Simulation summary

According to a collision-limit estimate on ωB97M-V//PBE0-D3(BJ), the gas-phase reaction SrCl2 → SrCl + Cl (remark: not checked against measurements) has an upper-bound log10 k(p→∞) at 200 °C, with k in s⁻¹ of -37.6, an upper-bound log10 k(p→∞) at 300 °C, with k in s⁻¹ of -28.3 and an upper-bound log10 k(p→∞) at 400 °C, with k in s⁻¹ of -21.7. According to a collision-limit estimate on ωB97M(2)//PBE0-D3(BJ), the gas-phase reaction AlMe2(NH2) → AlMe2 + NH2 (remark: not checked against measurements) has an upper-bound log10 k(p→∞) at 200 °C, with k in s⁻¹ of -32.7, an upper-bound log10 k(p→∞) at 300 °C, with k in s⁻¹ of -23.8 and an upper-bound log10 k(p→∞) at 400 °C, with k in s⁻¹ of -17.6. At the a collision-limit estimate on CCSD(T)//PBE0-D3(BJ) level, the gas-phase reaction SiMe2F2 → SiMe2F + F (remark: not checked against measurements) shows an upper-bound log10 k(p→∞) at 200 °C, with k in s⁻¹ of -57.5, an upper-bound log10 k(p→∞) at 300 °C, with k in s⁻¹ of -44.4 and an upper-bound log10 k(p→∞) at 400 °C, with k in s⁻¹ of -35.1. At the a collision-limit estimate on r²SCAN-D4//PBE0-D3(BJ) level, the gas-phase reaction In(NEt2) → In + NEt2 (remark: not checked against measurements; spin-orbit coupling is treated only roughly) shows an upper-bound log10 k(p→∞) at 200 °C, with k in s⁻¹ of -8.8, an upper-bound log10 k(p→∞) at 300 °C, with k in s⁻¹ of -4.4 and an upper-bound log10 k(p→∞) at 400 °C, with k in s⁻¹ of -1.3. At the a collision-limit estimate on CCSD(T)//PBE0-D3(BJ) level, the gas-phase reaction ZnMe(iPr) → ZnMe + iPr (remark: not checked against measurements) shows an upper-bound log10 k(p→∞) at 200 °C, with k in s⁻¹ of -12.1, an upper-bound log10 k(p→∞) at 300 °C, with k in s⁻¹ of -6.8 and an upper-bound log10 k(p→∞) at 400 °C, with k in s⁻¹ of -3.0. At the a collision-limit estimate on r²SCAN-D4//PBE0-D3(BJ) level, the gas-phase reaction WCl5(PMe3) → WCl5 + PMe3 (remark: not checked against measurements; spin-orbit coupling is treated only roughly) shows an upper-bound log10 k(p→∞) at 200 °C, with k in s⁻¹ of 2.6, an upper-bound log10 k(p→∞) at 300 °C, with k in s⁻¹ of 5.3 and an upper-bound log10 k(p→∞) at 400 °C, with k in s⁻¹ of 7.2. At the a collision-limit estimate on ωB97M(2)//PBE0-D3(BJ) level, the gas-phase reaction BCl2(NHMe) → BCl2 + NHMe (remark: not checked against measurements) shows an upper-bound log10 k(p→∞) at 200 °C, with k in s⁻¹ of -41.7, an upper-bound log10 k(p→∞) at 300 °C, with k in s⁻¹ of -31.1 and an upper-bound log10 k(p→∞) at 400 °C, with k in s⁻¹ of -23.6. According to a collision-limit estimate on ωB97M(2)//PBE0-D3(BJ), the gas-phase reaction [AlH2(OH)]2 → 2 AlH2(OH) (remark: not checked against measurements) has an upper-bound log10 k(p→∞) at 200 °C, with k in s⁻¹ of -6.0, an upper-bound log10 k(p→∞) at 300 °C, with k in s⁻¹ of -1.7 and an upper-bound log10 k(p→∞) at 400 °C, with k in s⁻¹ of 1.3. At the a collision-limit estimate on ωB97M-V//PBE0-D3(BJ) level, the gas-phase reaction V(iBu)Cl3 → VCl3 + iBu (remark: not checked against measurements; unsure, as CCSD(T) disagrees) shows an upper-bound log10 k(p→∞) at 200 °C, with k in s⁻¹ of 2.1, an upper-bound log10 k(p→∞) at 300 °C, with k in s⁻¹ of 5.3 and an upper-bound log10 k(p→∞) at 400 °C, with k in s⁻¹ of 7.5. At the a collision-limit estimate on CCSD(T)//PBE0-D3(BJ) level, the gas-phase reaction Sn(OEt)4 → Sn(OEt)3 + OEt (remark: not checked against measurements) shows an upper-bound log10 k(p→∞) at 200 °C, with k in s⁻¹ of -14.9, an upper-bound log10 k(p→∞) at 300 °C, with k in s⁻¹ of -8.5 and an upper-bound log10 k(p→∞) at 400 °C, with k in s⁻¹ of -4.1. According to a collision-limit estimate on PBE0-D3(BJ), the gas-phase reaction [Al(NEtMe)3]2 → 2 Al(NEtMe)3 (remark: not checked against measurements) has an upper-bound log10 k(p→∞) at 200 °C, with k in s⁻¹ of -0.4, an upper-bound log10 k(p→∞) at 300 °C, with k in s⁻¹ of 3.5 and an upper-bound log10 k(p→∞) at 400 °C, with k in s⁻¹ of 6.2. At the a collision-limit estimate on r²SCAN-D4//PBE0-D3(BJ) level, the gas-phase reaction In(NiPr2)3 → In(NiPr2)2 + NiPr2 (remark: not checked against measurements) shows an upper-bound log10 k(p→∞) at 200 °C, with k in s⁻¹ of 1.4, an upper-bound log10 k(p→∞) at 300 °C, with k in s⁻¹ of 4.9 and an upper-bound log10 k(p→∞) at 400 °C, with k in s⁻¹ of 7.3.